First-principles data

When a single Hf atom adsorbed on Ir(100) is calculated with RPBE (remark: the same calculation in r2SCAN+rVV10 missed its lab check on metal adatoms), the adsorption energy referenced to the isolated gas-phase atom (negative if bound) is -8.010 eV.
We ran r2SCAN on an O atom (neighbours In at 2.12 Å (which has 6 O), In at 2.16 Å (6 O), In at 2.17 Å (6 O), In at 2.26 Å (5 O)) in amorphous In-Ga-Zn oxide (In:Ga:Zn = 4:1:1) (defect-free, quenched sample 5) (remark: not checked against measurements; a learned potential made the glass) and found that its initial-state O 1s core-level binding energy shift relative to the O average in the defect-free film is 0.10 eV.
When the elementary step BBr₃* + * → BBr₂* + Br* on W(110) is calculated with harmonic transition-state theory on RPBE//rev-vdW-DF2 (remark: the saddle is mainly another motion than the bond's breaking), the base-10 logarithm of the per-site reverse rate constant in s⁻¹ at 300 °C and unit coverages is -11.6.
We ran harmonic transition-state theory on rev-vdW-DF2 on CH₃CH(CH₃)OH* dissociation to CH₃C(CH₃)OH* + H* on PF₃/Mo(110) with 3.6 PF₃ species/nm² (surface cell area 1.12 nm²) (remark: this method missed its lab check on clean surfaces' barriers; any barrier to entering the layer is left out; may be too fast, as any rise to the separated fragments isn't counted) and found that its log10 of the unblocked reaction probability per gas-surface encounter at 300 °C (no blocking by the layer) is -0.8.
We ran HSE06 on r2SCAN geometries on the recoil ejection of H from the surface of dimerized Si(100) (2×1) with a single H chemisorbed on every dimer atom (kick 50° from the outward normal at a random open azimuth to the outermost H, which has 1 H-Si bond to the surface, 1.18 nm² cell at 0 K) (remark: the same calculation in r2SCAN missed its lab check on differences between elements' cohesive energies) and found that its energy required to fully detach neutral H without re-optimisation of any atomic positions is 3.49 eV.
When the band of the Si-Cl stretch of Cl bonded to Si (4 modes per cell) on Cl/Si₀.₅Ge₀.₅(100)-(2×1) with two Cl per dimer (one on each atom) (cell area 1.2 nm²) is calculated with PBEsol (remark: not checked against measurements; one random arrangement of the alloy; rough, from few k-points), the infrared band strength per cell, summed over the two in-plane axes is 73 km/mol.
We ran LAK on r2SCAN geometries on 3C-SiC (F-43m) with Se on 3.12% of the Si sites (1.5×10²¹ cm⁻³) (periodic array of neutral dopants, at the undoped r2SCAN lattice, site symmetry -43m, no spin-orbit coupling) (remark: not checked against measurements; another form is close in energy, and other methods may prefer it) and found that its unfolded spectral weight at the Fermi level is 57 %, its Se band character at E_F is 18 % and its projected weight of the undoped band on the atom to be replaced, at the Fermi surface is 2.3 %.
When an H atom (of a hydroxyl; nearest O at 1.023 and 1.54 Å; its O has In at 2.24 Å (which has 5 O), In at 2.25 Å (6 O), In at 2.26 Å (5 O)) at an O vacancy holding two H (charge +2; as one H on metal and a hydroxyl; the missing O was bonded to 2 In and 2 Zn; nearest metals In at 1.9 Å, Zn at 2.1 Å, Zn at 2.2 Å, In at 2.6 Å and Zn at 3.7 Å) in a-InGaZnO (In:Ga:Zn = 5:1:3) is calculated with HSE06 on r2SCAN geometries (remark: such values missed their lab check, which had only other elements; a learned potential made the glass), the NQCC C_Q for ²H is 0.144 MHz and the asymmetry parameter of the nuclear quadrupole interaction is 0.03.